Calculations on a Cr atom occupying a Mn lattice site (Cr_Mn) in MnCu2Ga [Fm-3m] (on 1 of 8 sublattice sites) with DFT-PBEsol yield a near-Fermi-level density of states (DOS, window half-width ≈ 0.4 eV) of 0.373 states/eV per atom, a spin polarization around the Fermi energy of -3.91 %, a net magnetic moment of the simulation cell (spin only) of 27.52 μ_B and a largest atomic spin magnetic moment of 3.421 μ_B.

Calculations on C substituting for B in Sr2Pt6BSb [R-3m] (1 in 4) with DFT (LDA) (remark: doubtful) yield a near-Fermi-level density of states (DOS, window half-width ≈ 0.4 eV) of 0.333 states/eV per atom.

With DFT-HSE06, we obtain for Y4RuIr [C2/c] a near-Fermi-level density of states (DOS, window half-width ≈ 0.4 eV) of 0.627 states/eV per atom.

With DFT-PBEsol, we obtain for a neutral Ta-on-Sn antisite in Ta6CoSn2 [P31m] (27-atom cell) a near-Fermi-level density of states (DOS, window half-width ≈ 0.4 eV) of 0.740 states/eV per atom.